DFT results

r²SCAN+rVV10 gives Li4AgI5 (I-4) a D_calc of 3.94 g/cm3, an E_hull (compound itself excluded from the hull) of 7 meV atom⁻¹ and a cohesive energy per atom of 2.83 eV per atom.
GGA-PBE gives KVF3 (P-1) a largest local moment of 2.05 Bohr magnetons, a magnetization of 0.00 T and an energy gain of the FM state over the most stable alternative spin configuration of -199 meV per magnetic atom.
r²SCAN+rVV10 predicts that LiV3O4 (I4/mmm) has an enthalpy of formation of -2.5 eV per atom.
HSE06 hybrid DFT predicts that GaCrSe3 (Pnma) has a computed smallest valence-to-conduction band separation at the same k-point of 1.98 eV.
r2SCAN meta-GGA gives ScMgIn (P3m1) a D_calc of 4.60 g/cm3, an E_hull (compound itself excluded from the hull) of 42 meV atom⁻¹, a cohesive energy per atom of 3.06 eV per atom and a density of states at the Fermi level of 0.51 per eV per atom.
r²SCAN+U predicts that Li2Mn3GaO8 (C2/m) has a largest local moment of 3.37 Bohr magnetons, a magnetization of 0.00 T and an energy gain of the FM state over the most stable alternative spin configuration of -2 meV per magnetic atom.
r2SCAN meta-GGA gives NaEuO2 (I41/amd) a D_calc of 5.96 g/cm3 and a cohesive energy per atom of 4.80 eV per atom.
r²SCAN+rVV10 gives NaGaGe2O6 (C2/c) a D_calc of 4.94 g/cm3, an E_hull (compound itself excluded from the hull) of -13 meV atom⁻¹ and a cohesive energy per atom of 4.94 eV per atom.